Computed values

compound & symmetry & case & theory & remark & smallest-magnitude principal component of A(²⁷Al) [MHz] & intermediate-magnitude principal value of the ²⁷Al hyperfine tensor [MHz] & ²⁷Al principal hyperfine constant A$_{ii}$ (largest in magnitude) [MHz] \\
\hline
aluminum nitride & - & W substitutional on Al, charge +2, spin 1/2, about Cs symmetry, nucleus: Al with 4 N at 1.87 to 1.96 Å, 3.23 Å from the atom with the most spin & HSE06 & the isotropic part lacks core polarization & 22.4 & 22.9 & 31.3 \\
α-Al2O3 & R-3c & Ge on Al's site next to Zr on Al's site, charge +1, spin 1/2, about C3 symmetry, nucleus: Al with 6 O at 1.82 to 2.03 Å, 3.76 Å from the atom with the most spin, mean of 3 alike & HSE06 & this charge is never the stable one; the isotropic part lacks core polarization & 6.91 & 7.33 & 9.90 \\